DFT results

| crystal | system | method | remark | log10 of the uptake rate on W(110) over that on Si3N4 (150 °C) | log10 of the uptake rate on W(110) over that on Si3N4 (250 °C) | log10 of the uptake rate on W(110) over that on Si3N4 (350 °C) |
|---|---|---|---|---|---|---|
| W(110) (bare) against a-Si3N4 terminated by NH2 at 4.3 per nm² and NH at 4.3 per nm² | initial uptake of HfCl4 after the inhibitor p-toluidine (100 Pa; a layer with a one-molecule gap in each cell wherever it stays), under 10 Pa of precursor | transition-state theory on optB88-vdW//r2SCAN+rVV10 (no better than guessing on published processes) | r2SCAN+rVV10 missed its lab check on sticking probabilities; first steps on ideal surfaces, not a film's selectivity; one patch of a glass that a learned potential made; the slab has a lower form; this approach missed its lab check on selectivity; uptake on Si3N4 may be too high; uptake on W(110) may be too high | 0.0 | 0.0 | 0.0 |